the gas-phase reaction SiH3Me → SiHMe + H2 / ωB97M(2)//PBE0-D3(BJ) (remark: the same calculation in ωB97M-V missed its lab check) / single-step enthalpy barrier at 298 K: 262.7 kJ/mol
α-cristobalite SiO2(101) with 4.9 Si-H per nm², etch step (*O)3SiH + HF(g) + NH3(g) → (*O)3SiF + H2(g) + NH3(g) (HF replacing H, with NH3 as the proton's relay), 1.63 nm² surface cell / HSE06-D3(BJ)//r2SCAN+rVV10 (remark: not checked against measurements) / ΔE_ads of the co-adsorbed reactant pair (negative if favorable): -0.90 eV / reaction energy from separated reactants to separated products: -1.32 eV / relative energy of the adsorbed product state (separated reactants = 0): -1.61 eV / E_des (both gaseous products together): 0.28 eV
amorphous InGaZnO4 (cooled at 270 K/ps), O atom (bonded to 1 In and 2 Ga; 2.79 Å from the defect) at an O vacancy holding two H (charge +2; as one H on metal and a hydroxyl; the missing O was bonded to 2 Ga and 1 Zn; nearest metals Ga at 1.8 Å, Zn at 1.9 Å, Ga at 2.4 Å, In at 2.8 Å and Zn at 3.6 Å) / LAK on r2SCAN geometries (remark: such values missed their lab check; a learned potential made the glass; includes a lasting rearrangement of the glass) / ¹⁷O quadrupolar coupling constant C_Q: -3.65 MHz
the gas-phase dissociation BF(NH2)⁺ → BF + NH2⁺ / ωB97M-V//ωB97X-D3(BJ) (remark: not checked against measurements) / ΔE_diss(0 K): 7.33 eV
0.25 ML O(hcp)-(2×2)/Ru(0001) + 23.8 F(ads) per nm², 1.01 nm² surface cell / RPBE//r2SCAN+rVV10 (remark: a rebuilt layer, which a real surface needn't reach; r2SCAN+rVV10 missed its lab check on level shifts) / work function Φ: 7.26 eV / Δφ vs. the unmodified surface: 2.26 eV
ion-pair production in the gas phase (e + C₂F₅Br → CF₂BrCF₂⁺ + F⁻ + e), parent molecule: bromopentafluoroethane / r2SCAN-D4//ωB97X-D3(BJ) (remark: not checked against measurements) / thermochemical threshold at 0 K: 10.56 eV
clean TiN(100) surface with an adsorbed W_2 cluster, lowest-energy flat-lying configuration / r2SCAN+rVV10 / d_min(W-W) in the cluster: 2.26 angstrom / distance to the nearest surface N atom: 1.97 angstrom / Bader charge transfer from the cluster to the support (positive when the cluster loses electrons): -0.06 e / Hirshfeld-partitioned net spin moment on the supported cluster: 0.4 μ_B / cluster/support interaction energy with the isolated cluster kept at its adsorbed geometry (positive for attraction): 5.70 eV
non-crystalline Ta₂O₅ with 4.7 surface OH groups per square nanometer, reaction O-H* + MoO2Cl2 → O-MoOCl2(OH)* at a full inhibitor layer of ethanol (bound by EtOH + OH* → C2H5O* + H2O; 4.7 per nm²), less one molecule per cell,, 1.27 nm² slab cell, gas phase at 10 Pa / transition-state theory on ωB97M-V//r2SCAN+rVV10 (remark: not checked against measurements; one patch of a glass that a learned potential made; the slab has a lower form; with estimated vibrations) / log10 of the first-order rate constant for reaction of the adsorbed species, in s⁻¹, at 400 °C: 7.3
NiSi(010) (bare, space group Pnma, shortest axis b), reaction aniline → NHPh* + H* (by N-H scission), 1.13 nm² slab cell, gas phase at 10 Pa / transition-state theory on r2SCAN+rVV10 (remark: this method missed its lab check on sticking probabilities; the slab has a lower form) / Arrhenius activation energy at 250 °C, relative to the adsorbed state: 0.80 eV / log10 of the pre-exponential factor for the reaction from the adsorbed state in s⁻¹ at 250 °C: 12.9 / log10 of the first-order rate constant for reaction of the adsorbed species, in s⁻¹, at 250 °C: 5.2 / log kb (base 10, backward reaction, s⁻¹) at 250 °C: 12.1 / log10 of the reaction probability per impingement at T = 250 °C: 0.0
wurtzite AlN with 12.5% B on the cation sublattice, unstressed, disorder represented by a single Al₄₂B₆N₄₈ quasirandom cell / r2SCAN meta-GGA (remark: not checked against measurements) / cell parameter a: 3.043 angstrom / unit-cell edge c: 4.883 angstrom
dissociation of Mo(HF)NF₂* into MoNF₂* and HF* on Mo/N-terminated β-Mo₂N(001) / harmonic transition-state theory on r2SCAN+rVV10//rev-vdW-DF2 (remark: the same calculation in rev-vdW-DF2 missed its lab check on barriers; a lower minimum than the products' lies just after the saddle) / log10 of the reverse reaction rate per site in s⁻¹ at unit coverages and 300 °C: 10.5
substrate-free ZrO₂ film with a thickness of 6 cation layers, cut parallel to the (001) plane of the polar Pca21 crystal, polar axis along c, under +3% biaxial strain, 1 OH⁻ adsorbed on the positive surface and 1 H⁺ on the negative surface per 28 Å² cell / r2SCAN on r2SCAN+rVV10 geometries (remark: not checked against measurements) / bulk energy difference ΔE (equally strained parent crystal minus unstrained monoclinic P21/c): 112.7 meV per cation
Zn-O bond-breaking reaction between H₃PO₄ and Zn(OH)(H₂O)₂-OZn(OH)(H₂O)₂ in water (model cluster for oxides of In, Ga, Zn or Sn, including IGZO and ITO), 1 M etchant, 3 more waters treated explicitly, bond from the metal to the incoming group forms first / r2SCAN-D4/SMD//B3LYP-D4 (remark: this method missed its lab check; the metal has fewer neighbors than in many solids, so may react far more easily than its film; the metal may hold too few waters; ωB97M-V's barriers on metals are below measured ones; forms with a further bridge, which can be much lower, were left out) / Gibbs free energy barrier at 25 °C (largest rise from the reactants or any preceding minimum): 26.1 kJ/mol / log10 k (Eyring, per bond, k in s⁻¹, 25 °C, 1 M etchant): 8.2
interstitial H in amorphous In-Ga-Zn oxide (In:Ga:Zn = 1:1:2), 162-atom sample no. 4 / r2SCAN meta-GGA (remark: a learned potential made the glass; the activation energy is too high, to judge by measurements) / long-range Em from the lowest-energy site in the +1 charge state: 1.42 eV
surface step cyclo[CH₂CH₂CH₂CHCH]* → cyclo[CH₂CH₂CHCHCH]* + H* on the Ru/Si-terminated CsCl-type RuSi(110) surface / harmonic transition-state theory on RPBE//rev-vdW-DF2 / log10 of the reverse reaction rate per site in s⁻¹ at unit coverages and 300 °C: 8.1 / log10 of the probability of reaction per surface impingement from the gas at 300 °C: -15.1
O on N's site in a stack of monoclinic HfO2(010) between TiN(001) electrodes with 7.5 more O per nm², at interface 1 in the electrode's terminating plane, bound to 5 Ti, defect density 9.4×10¹³ per cm² / r2SCAN meta-GGA (remark: one site in one model; not checked against measurements) / E_f(EF,electrode) relative to molecular O₂ and molecular N₂: -2.90 eV